Computed values

compound, symmetry, functional, largest paramagnetic-state d-shell local moment at long times [Bohr magnetons], maximum equal-time d-shell moment [Bohr magnetons]
MnIr8, I4/mmm, PBEsol+DMFT, 1.295, 2.456